Computed values

amorphous form of InGaZnO4, In atom (bonded to 6 O; 3.42 Å from the defect) at interstitial H (charge -1; as H on metal; nearest metals Zn at 1.7 Å, Ga at 1.7 Å, Ga at 3.1 Å, In at 3.4 Å and In at 3.4 Å); r2SCAN (remark: not checked against measurements; a learned potential made the glass; usually not the lowest form at this charge; includes a lasting rearrangement of the glass; without the cell's charged background, about 0.2 eV higher per unit of positive charge; with the core hole its sign may differ); initial-state In 1s core-level binding energy shift relative to the In average in the defect-free film 0.26 eV; defect-induced initial-state shift in the In 1s binding energy of the same atom -0.05 eV